Calculated properties

- In₃PTe₃ (space group R3m), (11-20) face: r2SCAN+rVV10 surface energy γ 0.5 J m⁻²
- cristobalite-type BAsO4 (space group I-4): r2SCAN meta-GGA r2SCAN full-QHA average linear CTE at 300 K 5.3 ppm/°C, proportion of the positive part of the thermal expansion coefficient α at 300 K cancelled by phonons with Grüneisen parameter γ < 0, from the r2SCAN functional 1 %
- huntite-type SmAl₃(BO₃)₄: the free ion's multiplets effective magnetic moment of the free f ion at 300 K 1.6 Bohr magnetons
- CaPo (space group Fm-3m), temperature: 300, mass of: Po, mass: 40.0: Boltzmann equation in r2SCAN, with Po's mass set to 40 κl,avg (300 K, BTE, r2SCAN, mass of one element modified) 12.92 W/(m K), lattice thermal conductivity along the most conductive direction at 300 K (BTE, r2SCAN, atomic mass of one element changed) 12.92 W/(m K), lowest directional κL at 300 K (r2SCAN, phonon BTE, mass of one element altered) 12.92 W/(m K), lattice thermal conductivity anisotropy κ_max/κ_min at 300 K with one element's mass changed (BTE, r2SCAN) 1.00, isotopically pure average lattice thermal conductivity at 300 K (r2SCAN, BTE, one element's mass changed) 13.14 W/(m K), mean phonon Γ/ω at 300 K (r2SCAN BTE, atomic mass of one species altered) 1.14 %
- Ca₅Au₂ (space group C2/c), (100) face: r2SCAN meta-GGA surface energy γ 0.6 J m⁻²
- ordered BiOBr₀.₅Cl₀.₅ (space group P4mm): r2SCAN+D4 bulk modulus K 46 GPa
- periclase (magnesium oxide): r2SCAN+U+rVV10 net magnetic moment μ 0.0 μB per atom
- LaRhGe₂ (space group Cmcm): r2SCAN meta-GGA relative width of the superconducting gap distribution on the Fermi surface in r2SCAN, with any spin-orbit coupling correction 34 %, clean-limit London penetration depth (r2SCAN, with any spin-orbit correction) 54 nm, intrinsic coherence length ξ0 (r²SCAN, SOC-corrected where applicable) 301 nm, λ × mean-squared phonon energy from r2SCAN (SOC correction included, if any) 126 meV², logarithmic average phonon frequency ω_log in r2SCAN, including any spin-orbit correction 12.4 meV
- V₃W (space group Fm-3m): r2SCAN meta-GGA modulus of rigidity 57 GPa, elastic modulus (E) 156 GPa
- HfAu₂ (space group I4/mmm): r2SCAN meta-GGA heat of formation -0.6 eV per atom
- LaSeS (space group P2₁/c), (100) face: r2SCAN+rVV10 surface energy γ 0.8 J m⁻²
- LiCaCrF₆ (space group P-31c): r2SCAN+U D_calc 3.23 g/cm3, signed distance to the hull of all other phases (positive above) -18 meV per atom
- Sc₄Zn₃Ga (space group Im-3m): r2SCAN, for the best-conducting or the mean polarisation (remark: above a zero of ε1 at 0.85 eV that is too damped to count) lowest plasmon energy for the electric field along the most conductive direction or averaged over directions 13.62 eV
- RhCu₇ (space group Fm-3m): r2SCAN meta-GGA D_calc 9.62 g/cm3, signed distance to the hull of all other phases (positive above) 2 meV per atom, cohesive energy (E_coh) 4.09 eV per atom, D(EF) 0.46 per eV per atom
- inverse spinel FeGa₂O₄ (space group Imma): r2SCAN+U D_calc 5.90 g/cm3, signed distance to the hull of all other phases (positive above) 17 meV per atom
- eta-diiron carbide: OFR2 net magnetic moment μ 1.1 μB per atom; vs observed: Fe2C (ε): saturation moment per atom = 1.15 μB
- Mg8ZnN6 (space group P63/mcm): perturbation theory (r2SCAN) ε∞ (AMSET input) 5.2
- SbSiTe₃ (space group R-3), temperature: 300, bands: hse06, carriers: electrons, doping: 19: strained cells' levels (r2SCAN, without spin-orbit coupling) deformation potential Ξ of the conduction band 4.6 eV
- Hg₅O₄Br₂ (space group Ibam), (121) face: r2SCAN meta-GGA surface energy γ 0.3 J m⁻²
- Heusler Co₂MnSn, (210) face: r2SCAN+rVV10 surface energy γ 2.2 J m⁻²
- BaCdSbF (space group P4/nmm), temperature: 300, mass of: Cd, mass: 65.4: Boltzmann equation in r2SCAN+rVV10, with Cd's mass set to 65.4 κl,avg (300 K, BTE, r2SCAN, mass of one element modified) 2.87 W/(m K), lattice thermal conductivity along the most conductive direction at 300 K (BTE, r2SCAN, atomic mass of one element changed) 3.28 W/(m K), lowest directional κL at 300 K (r2SCAN, phonon BTE, mass of one element altered) 2.05 W/(m K), lattice thermal conductivity anisotropy κ_max/κ_min at 300 K with one element's mass changed (BTE, r2SCAN) 1.60, isotopically pure average lattice thermal conductivity at 300 K (r2SCAN, BTE, one element's mass changed) 2.88 W/(m K), mean phonon Γ/ω at 300 K (r2SCAN BTE, atomic mass of one species altered) 2.41 %
- MoAl₅ (space group R-3c), (0001) face: r2SCAN meta-GGA surface energy γ 1.6 J m⁻²
- SrNi2Sb2 (space group I4/mmm): r2SCAN meta-GGA heat of formation -0.6 eV per atom
- sulfur (space group P3₂21): BSE on r2SCAN S K-edge linear dichroism 0.51 Mb, redshift of the first sulfur K-edge peak from the conduction band onset by the Bethe-Salpeter equation 1.7 eV